| Crystal | Symmetry | System | Method | Mean lattice thermal conductivity at 300 K [W/(m K)] | Lattice thermal conductivity across the c axis at 300 K [W/(m K)] | Lattice thermal conductivity along the c axis at 300 K [W/(m K)] | Mean lattice thermal conductivity at 300 K with a single isotope of each element [W/(m K)] | experiment |
|---|---|---|---|---|---|---|---|---|
| 2H delafossite AlCuO₂ | - | - | PET-OMat-S (machine-learned potential) | 45.15 | 43.23 | 48.98 | 45.79 | AlCuO2 (delafossite, R-3m): thermal conductivity 3.5 W/(m K) (298 K, bulk material), thermal conductivity 3.5 W/(m K) (298 K) |
| BSi₂P | No. 122 | under an applied pressure of 4 GPa | PET-OMAD-S (machine-learned potential) | 123.1 | 124.8 | 119.6 | 131.7 | - |